DFT results

formula  symmetry  system  functional  remark  result
TaNiSi  R-3m  Zn replacing Si, sublattice concentration 1/8  HSE06  -  N(E) within ~0.4 eV of EF 0.405 states/eV per atom
In7GaSe5S3  P3m1  -  DD-r²SCANH  -  computed width of the largest electronic gap close to EF 1.470 eV; computed HOMO-LUMO gap 1.470 eV
MgRuFeP2  I-4m2  neutral Fe-on-Mg antisite, 25-atom supercell  LDA  -  N(E) within ~0.4 eV of EF 0.609 states/eV per atom; spin polarisation near the Fermi level -10.74 %; total magnetic moment per cell 3.841 Bohr magnetons; max. atomic spin moment ms 3.113 Bohr magnetons
Sr2B4SnPbS12  P-1  -  PBEsol  -  mixing energy relative to SrB2PbS6 and SrB2SnS6 in the R-3 structure -1.128 meV atom⁻¹
Nb6Mn5Ru  Immm  (001) surface, 6.5 Å film  PBEsol  -  magnetization M 0.39 μB/atom
Ti6Al2C  Fm-3m  (111) surface, 4.7 Å film  PBEsol  -  WF 4.26 eV
Sr2AlGeP  P21/m  -  MACE-MPA-0 (machine-learned potential)  -  K0 36 GPa
Ti5Sn  Cmmm  -  SOGGA  -  N(E) within ~0.2 eV of EF 1.217 states/eV per atom
Sr6IrRhC6P4N2  Pm  -  rev-vdW-DF2  doubtful: the gap is so narrow that the bands may be inverted  conduction-band effective mass 1.73 m₀
Ag7Cu  P-1  neutral Cu-on-Ag antisite (site 1 of 4), 24-atom host supercell, Cu-rich regime  GAM  doubtful: it includes the strain energy of another functional's geometry  formation energy 0.07 eV
YNiSn (10-10) surface  P-62m  film thickness 18.7 Å  HSE06  -  computed Eg 0.00 eV
NbCrPt6  P4/mmm  -  HSE06  -  N(E) within ~0.4 eV of EF 0.386 states/eV per atom; spin polarisation near the Fermi level 15.78 %; max. atomic spin moment ms 3.581 Bohr magnetons
ordered Cd0.5Zn0.5O (100) surface  Pna21  film thickness 14.7 Å  HISS  -  IP 6.77 eV
monoclinic tungsten diphosphide  -  Cl replacing P (6-fold site), sublattice concentration 1/24  vdW-DF  -  N(E) within ~0.4 eV of EF 0.382 states/eV per atom
Ti3Ni4Si4  Immm  -  PET-OMat-S (machine-learned potential)  -  V/N 13.0 Å³ per atom
Pt2Cu  Cmcm  (001) surface, 9.7 Å film  TM  -  N(E) within ~0.2 eV of EF 1.026 states/eV per atom